Simulation summary

According to optB88-vdW//r²SCAN+rVV10, the reaction O-H* + MoF6 → O-MoF5* + HF at a full inhibitor layer of ethanol (bound by EtOH + OH* → C2H5O* + H2O; 5.4 per nm²) on amorphous Al2O3 with 7.2 OH per nm² (1.11 nm² cell) (remark: not checked against measurements; from a constrained structure, not a true saddle; one patch of a glass that a learned potential made; the slab has a lower form) has a change in transition-state energy due to the inhibitor (inhibited − uninhibited, most favorable site on each) of 0.53 eV.